According to SevenNet-l3i5 (machine-learned potential), In$_6$PAs$_5$ (space group P3m1) has a Voigt–Reuss–Hill shear modulus of 22.96 GPa, a Hill-averaged Young's modulus of 59.68 GPa, a C$_{11}$ of 82.65 GPa, a C$_{12}$ of 34.61 GPa, a C$_{13}$ of 31.09 GPa and a C$_{33}$ of 88.13 GPa. According to rigid-ion Morse (force field), Mg2SnGeO6 (space group R3) has a Voigt–Reuss–Hill shear modulus of 86.60 GPa, a Hill-averaged Young's modulus of 222.9 GPa, a C$_{11}$ of 298.6 GPa, a C$_{12}$ of 122.8 GPa, a C$_{13}$ of 103.0 GPa and a C$_{33}$ of 317.0 GPa.